Compound	Space group	Method	Remark	Result	experimental value
quadruple perovskite DyCu3Fe4O12	-	DFT-HSE06	4f levels left out	calculated min. direct gap 2.06 eV	-
Cu$_7$V$_6$O$_{19}$	P$\bar{1}$, triclinic	r2SCAN+U	-	calculated min. direct gap 1.05 eV	-
KGdHgS$_3$	Cmcm, orthorhombic	DFT-HSE06	-	calculated min. direct gap 2.81 eV; calculated E$_g$ (with SOC) 2.79 eV	-
ErWO4Cl	C2/m	DFT-r2SCAN	4f levels left out	calculated min. direct gap 3.94 eV; calculated E$_g$ (with SOC) 3.53 eV; calculated lowest direct bandgap including spin-orbit interaction 3.88 eV	-
CuCo4GaS8	F-43m	GW (G0W0@r2SCAN)	-	calculated min. direct gap 1.23 eV; VBM quasiparticle weight Z 0.68; Z(CBM) 0.70; calculated E$_g$ (with SOC) 1.14 eV; calculated lowest direct bandgap including spin-orbit interaction 1.21 eV	-
C$_{10}$H$_{18}$O$_4$	P$\bar{1}$, triclinic	DFT-HSE06	-	calculated min. direct gap 6.74 eV; calculated E$_g$ (with SOC) 6.68 eV	-
Rb2KInF6	Fm-3m	DFT-HSE06	-	calculated min. direct gap 7.79 eV; calculated E$_g$ (with SOC) 7.52 eV	-
NaIrCl$_6$	C2/c, monoclinic	DFT-HSE06	-	calculated min. direct gap 1.04 eV	-
In$_2$TeS$_4$	I4/m, tetragonal	GW (G0W0@r2SCAN)	-	calculated min. direct gap 2.95 eV; VBM quasiparticle weight Z 0.76; Z(CBM) 0.79; calculated E$_g$ (with SOC) 2.66 eV; calculated lowest direct bandgap including spin-orbit interaction 2.96 eV	-
C$_{16}$H$_{15}$N$_3$OS	P$\bar{1}$, triclinic	DFT-HSE06	-	calculated min. direct gap 4.49 eV; calculated E$_g$ (with SOC) 4.44 eV	-
NaCrV$_2$O$_7$	C2, monoclinic	DFT-HSE06	-	calculated min. direct gap 3.52 eV	-
ZnFeF$_5$	P$\bar{1}$, triclinic	DFT-HSE06	-	calculated min. direct gap 4.60 eV	-
NaSrBiO$_3$	P2$_1$/m, monoclinic	DFT-HSE06	-	calculated min. direct gap 3.47 eV; calculated E$_g$ (with SOC) 3.02 eV; calculated lowest direct bandgap including spin-orbit interaction 3.20 eV	-
BaTe$_2$	I4/mcm, tetragonal	GW (G0W0@r2SCAN)	-	calculated min. direct gap 2.36 eV; VBM quasiparticle weight Z 0.77; Z(CBM) 0.78; calculated E$_g$ (with SOC) 1.52 eV; calculated lowest direct bandgap including spin-orbit interaction 2.28 eV	-
Rb$_3$SF	P4/mbm, tetragonal	DFT-HSE06	-	calculated min. direct gap 3.24 eV; calculated E$_g$ (with SOC) 3.22 eV	-
CsYSiO$_4$	P2$_1$/m, monoclinic	DFT-HSE06	-	calculated min. direct gap 6.22 eV; calculated E$_g$ (with SOC) 6.22 eV	-
C$_{15}$H$_{10}$Br$_2$N$_2$O$_2$	P$\bar{1}$, triclinic	r2SCAN+rVV10	-	calculated min. direct gap 2.10 eV	-
K$_4$Ti$_3$S$_{14}$	C2/c, monoclinic	DFT-HSE06	-	calculated min. direct gap 2.24 eV; calculated E$_g$ (with SOC) 2.24 eV	-
Tl$_3$SeI	P6$_3$/mmc, hexagonal	DFT-HSE06	-	calculated min. direct gap 1.51 eV; calculated E$_g$ (with SOC) 1.28 eV; calculated lowest direct bandgap including spin-orbit interaction 1.28 eV	-
BaGaSiH	P3m1	DFT-HSE06	-	calculated min. direct gap 1.54 eV; calculated E$_g$ (with SOC) 0.99 eV	-
Ca$_2$LaBiO$_6$	P2$_1$/c, monoclinic	DFT-HSE06	-	calculated min. direct gap 3.94 eV; calculated E$_g$ (with SOC) 3.60 eV; calculated lowest direct bandgap including spin-orbit interaction 3.97 eV	-
Rb3CaHg2Cl9	P-3m1	r2SCAN+rVV10	-	calculated min. direct gap 1.80 eV; calculated E$_g$ (with SOC) 1.72 eV	-
SrMo(BO$_3$)$_2$	R$\bar{3}$, rhombohedral	DFT-HSE06	-	calculated min. direct gap 2.08 eV	-
TlGaCl5	P-1	r2SCAN+rVV10	-	calculated min. direct gap 2.55 eV; calculated E$_g$ (with SOC) 2.48 eV	-
CaGeSiO5	C2/c	DFT-HSE06	-	calculated min. direct gap 5.87 eV; calculated E$_g$ (with SOC) 5.73 eV	-
Y$_4$NiMn$_3$O$_{12}$	P$\bar{1}$, triclinic	DFT-HSE06	-	calculated min. direct gap 1.83 eV	-
SrAl$_2$Si$_2$O$_8$	P2$_1$/c, monoclinic	DFT-HSE06	-	calculated min. direct gap 6.70 eV; calculated E$_g$ (with SOC) 6.70 eV	-
AgGaSe$_2$	P$\bar{4}$m2, tetragonal	DFT-HSE06	-	calculated min. direct gap 0.95 eV; calculated E$_g$ (with SOC) 0.88 eV	AgGaSe2 (I-42d): band gap = 1.83 eV (direct), band gap = 1.8 eV
LiBaScF$_6$	P$\bar{3}$1c, trigonal	DFT-HSE06	-	calculated min. direct gap 9.45 eV; calculated E$_g$ (with SOC) 9.43 eV	-
Ba2Mo2F11	P32	r2SCAN+U	-	calculated min. direct gap 1.55 eV	-
KCmW2O8	C2/c	DFT-HSE06	-	calculated min. direct gap 4.97 eV; calculated E$_g$ (with SOC) 4.24 eV	-
K$_2$Co$_2$PdO$_6$	C2/m, monoclinic	DFT-HSE06	-	calculated min. direct gap 3.62 eV; calculated E$_g$ (with SOC) 3.49 eV	-